First-principles data

H-phase MoTe₂ monolayer supported on a polar CuGaP₂Se₆ monolayer, √3×√3 on 1×1 cells, rotated by 30°, the polar layer strained to fit, the polar layer's dipole away from H-MoTe2, which lies on its side without the Cu / HSE06-D3(BJ) on r²SCAN+rVV10 geometries (remark: not checked against measurements; the polarity is only the starting one, as the polar layer doesn't keep both) / electrostatic potential step ΔV (upper minus lower vacuum) -0.047 V
vertical heterostructure of one ZrSe₂ monolayer on one polar α-In₂Se₃-type Al₂Se₃ monolayer, commensurate 1×1 on 1×1 cell with the polar layer strained, its dipole moment away from ZrSe₂, contact on its octahedrally coordinated side / rev-vdW-DF2 (remark: not checked against measurements) / electrostatic potential step ΔV (upper minus lower vacuum) -1.797 V
HfSe₂ monolayer on a polar single-layer CuBiP₂Se₆ substrate, commensurate √3×√3/1×1 stack, 30° relative rotation, matching strain applied to the polar layer, its dipole moment directed away from HfSe₂, which faces its copper-free side / rev-vdW-DF2 (remark: not checked against measurements) / electrostatic potential step ΔV (upper minus lower vacuum) -0.419 V
H-phase MoTe₂ monolayer supported on a polar CuBiP₂S₆ monolayer, √3×√3 on 1×1 cells, rotated by 30°, the polar layer strained to fit, the polar layer's dipole away from H-MoTe2, which lies on its side without the Cu / rev-vdW-DF2 (remark: not checked against measurements) / electrostatic potential step ΔV (upper minus lower vacuum) -0.230 V